PBEsol on HSE06 geometries run on GaN (gallium nitride), sodium substitutional on gallium, charge 0, spin 1, about Cs symmetry, nucleus: Ga with 4 N at 1.93 to 1.96 Å, 1.96 Å from the atom with the most spin, mean of 2 alike (remark: the isotropic part lacks core polarization) finished: isotropic ⁶⁹Ga hyperfine coupling a = -34.8 MHz, axial ⁶⁹Ga hyperfine coupling b (A∥ = a + 2b) = 1.20 MHz
DD-PBE0 on HSE06 geometries run on β-gallium(III) oxide in C2/m, chromium substitutional on gallium, charge 0, spin 3/2, on the Ga site with 6 O at a mean 2.00 Å, about Cs symmetry, nucleus: Ga with 4 O at 1.83 to 1.86 Å, 3.3 Å from the atom with the most spin (remark: the isotropic part lacks core polarization) finished: isotropic ⁶⁹Ga hyperfine coupling a = 8.66 MHz, axial ⁶⁹Ga hyperfine coupling b (A∥ = a + 2b) = 0.77 MHz
DD-PBE0 on HSE06 geometries run on InGaZnO4 in P2/m, Al on Ga's site next to interstitial F, Ga and Zn ordered in rows, charge +2, spin 3/2, about C1 symmetry, nucleus: Ga with 5 O at 1.89 to 2.10 Å, 4.38 Å from the atom with the most spin (remark: the isotropic part lacks core polarization) finished: isotropic ⁶⁹Ga hyperfine coupling a = -32.3 MHz, axial ⁶⁹Ga hyperfine coupling b (A∥ = a + 2b) = -0.86 MHz